Simulation summary

## 4-layer stack of BN in Ab Bc Ab Bc stacking, sites lettered from the bottom, anions in capitals
LDA results
remark: not checked against measurements; the LDA lacks long-range dispersion
binding energy per interface between layers: 10.31 meV/Å^2

## 5-layer stack of MoS2 in AbA BcB CbC BcB CbC stacking, sites lettered from the bottom, anions in capitals
r2SCAN+rVV10 results
remark: not checked against measurements
binding energy per interface between layers: 22.30 meV/Å^2
potential step ΔV (upper minus lower vacuum): -56.1 mV
out-of-plane 2D polarisation (positive upwards): -0.497 pC/m